Simulation summary

1. LaCrTeO6 (space group P-31c), +2.25% [11-20] uniaxial strain: MACE-MPA-0 (machine-learned potential) V/N 13.8 A^3/atom
2. TiVO4 (space group I-4m2), in the unit cell of TiNbO4: PBE magnetic moment per atom 0.17 Bohr magnetons per atom
3. zinc-blende GeC (space group F-43m), +2% biaxial strain in the (001) plane: GLLB-SC effective mass of electrons 0.34 m_e
4. ordered InSe0.5S0.5 (space group P-6m2): PBE+D4 lowest zone-centre optic mode frequency (negative when imaginary) 20.36 cm^-1
5. HfWO5 (space group Pm), under uniaxial strain of +2.4% in the [001] direction, other dimensions fixed: PBEsol E(ε) − E(0) 4.793 meV/atom, uniaxial tensile stress (negative in compression) 4.606 GPa
6. WTaS2Se2 (space group P-6m2): PBE+D3(BJ) formation energy per atom -0.82 eV per atom
7. Sc2In2GaN5 (space group R3m): PBEsol formation energy per atom -0.76 eV per atom
8. cubic LaAlO3: PBEsol effective mass of electrons 0.53 m_e
9. PtS2, sheet, +4.8% biaxial strain in its plane: PBE E(ε) − E(0) 54.23 meV/atom, average in-plane stress σ2D (+ tensile, − compressive) 4.561 N/m
10. Al4N3F3 (space group C2), +2% equibiaxial strain in (001): PBE effective mass of electrons 0.33 m_e
11. Pt2Cu3Al5 (space group P4/mmm), -0.75% biaxial strain in the (001) plane: PBE lattice constant a 3.120 Å, c-axis length 14.31 Å, ρ 8.536 g/cm3, mean nearest-neighbor separation 2.616 Å, smallest first-neighbour distance of platinum 2.639 Å, maximum distance from Pt to its first-shell neighbors 3.120 Å
12. AuGaS2 (space group C2/m): PBE mean Ga-site bond distance (CN = 6) 2.544 Å